Simulation summary

Q: What does r2SCAN+U give for LiTl2CoF6 (space group P-3m1)?
A: The net magnetic moment μ is 0.00 μ_B/atom.

Task: estimate the r²SCAN result for LuTaW4 (space group F-43m).
Answer: net magnetic moment μ 0.00 μ_B/atom